Simulation summary

## Pd3Cu2In (Cmmm)
SevenNet-l3i5 (machine-learned potential) results
remark: doubtful: it relaxed to a cell whose proportions differ from the given one's by over 8%
formation energy: -0.32 eV/atom

## ZnY5 (P4/mmm, tetragonal)
WC results
remark: doubtful: it includes the strain energy of another functional's geometry
formation energy: -0.09 eV/atom

## Sn6Pd4La (I-42m, tetragonal)
r2SCAN+D3(BJ) results
formation energy: -0.51 eV/atom

## Mo6SbAs (Pm-3, cubic)
r2SCAN results
formation energy: 0.07 eV/atom

## ZnAg2CaF8 (C2/m, monoclinic)
vdW-DF3-opt2 results
remark: doubtful: it includes the strain energy of another functional's geometry
formation energy: -2.14 eV/atom

## RhV4 (C2/m, monoclinic)
SevenNet-l3i5 (machine-learned potential) results
formation energy: -0.19 eV/atom

## SnZn3S4 (P-43m)
rev-vdW-DF2 results
formation energy: -0.64 eV/atom

## InAuPd5Sb (Amm2, orthorhombic)
HSE06 results
formation energy: -0.53 eV/atom